DFT results

compound, system, method, remark, result
"wurtzite AlN alloyed with In at 25% of cation sites, where In-containing and In-free basal cation planes alternate", "variable-cell relaxation to zero stress, Al36In12N48 supercell", HSE06 on r2SCAN+rVV10 geometries, this method missed its lab check, calculated E_gap (counting any defect levels) 3.30 eV
Pca2₁ ZrO2, +3% biaxial strain in the (011) plane of the film, r2SCAN+rVV10, not checked against measurements, calculated E_gap 4.37 eV
"layered hexagonal Al0.67Sc0.33N doped with 8.33 cat% Ga, held flat", "εxx = εyy = +2% referred to the wurtzite phase's (0001) plane, one SQS realization, Al28Sc16Ga4N48", DFT (r2SCAN), the same calculation in HSE06 missed its lab check, calculated E_gap (counting any defect levels) 1.89 eV
perovskite cell of 4 SrTiO3 units with 1 of its titanium atoms replaced by hafnium, "biaxially strained (111) film, ε = 0%, space group P1", r2SCAN+rVV10, not checked against measurements; for one orientation of the dopants, calculated E_gap 2.57 eV